When monoclinic BiCuBaS3 (P21/m, No. 11) is calculated with DFT-PBEsol, the formation enthalpy is -0.98 eV/atom.

We ran DFT-r2SCAN on tetragonal Ag4LaBa3 (P4/mmm, No. 123) and found that its formation enthalpy is -0.24 eV/atom.

We ran DFT-PBEsol on hexagonal TlMg7 (P-6m2, No. 187) and found that its formation enthalpy is -0.03 eV/atom.

We ran DFT-PBEsol on monoclinic RuMnLaP2 (C2, No. 5) and found that its formation enthalpy is -1.04 eV/atom.

We ran DFT-HSE06 on Ag8Al3Ga3 (Pm) (Pm order with 29% unlike pairs) (remark: doubtful: it includes the strain energy of another functional's geometry) and found that its formation enthalpy is -0.02 eV/atom.

We ran DFT-PBEsol on alpha-diboron trioxide (started as P3121) and found that its formation enthalpy is -2.45 eV/atom. In the lab, B2O3 (P3121) shows a formation enthalpy of -1272 kJ/mol (hexagonal).

We ran WC on orthorhombic In2Pd5 (Cccm, No. 66) (remark: doubtful: it includes the strain energy of another functional's geometry) and found that its formation enthalpy is -0.42 eV/atom.

We ran DFT-r2SCAN on tetragonal InCu2BS4 (I-4, No. 82) and found that its formation enthalpy is -0.53 eV/atom.

When tetragonal CuTiTa (P4/nmm, No. 129) is calculated with DFT-r2SCAN, the formation enthalpy is 0.00 eV/atom.

We ran BEEF-vdW on RuNiCo4 (C2/m) (remark: doubtful: it includes the strain energy of another functional's geometry) and found that its formation enthalpy is 0.39 eV/atom.

We ran DFT (LDA) on trigonal Al4Ga2As5P (P3m1, No. 156) and found that its formation enthalpy is -0.43 eV/atom.

When trigonal Pt3Ti2ZrSi3 (P3m1, No. 156) is calculated with DFT-HSE06, the formation enthalpy is -1.14 eV/atom.